Calculations on Lu4Ho8Co3Pb2 (I4/mmm, No. 139) with PBE yield an a of 9.649 Å and a c lattice constant of 9.562 Å. With PBEsol, we obtain for Nb2AsP (Cc, No. 9) (+0.8% equibiaxial strain in (001)) an energy difference ΔE with respect to the unstrained lattice of 2.047 meV per atom and a half-trace of the in-plane stress tensor (compression negative) of 2.598 GPa.